First-principles data

Crystal & Symmetry & Functional & Remark & Bulk modulus B$_{0}$ [GPa] \\
\hline
AlMoTi$_{3}$W & I4/mmm, tetragonal & PBEsol & - & 159 \\
AlBa$_{2}$GaSn$_{2}$Zn$_{4}$ & Amm2, orthorhombic & HSE06 & - & 48 \\
AlGa$_{2}$MoSc$_{2}$ & C2/m, monoclinic & PET-OMAD-S (machine-learned potential) & - & 103 \\
HfPd$_{2}$Pt & I4/mmm, tetragonal & PBEsol & - & 215 \\
OTiZr$_{3}$ & Pm$\bar{3}$m, cubic & PET-OMat-S (machine-learned potential) & - & 129 \\
Ag$_{3}$Au$_{4}$CuSc$_{4}$ & I4mm, tetragonal & PBEsol & - & 123 \\
IrPt$_{3}$Si$_{2}$ & Cm, monoclinic & PBEsol & doubtful: it relaxed to a cell whose proportions differ from the given one's by over 8% & 247 \\
ZrPtPdAu & Pmmm & MACE-MPA-0 (machine-learned potential) & doubtful: the cell is unstable against strain in DFT & 187 \\